Formula; Space group; Functional; Highest polar LO phonon frequency [cm-1]
ZnNiAlO₄; C2/c, #15; r2SCAN+U and HSE06; 749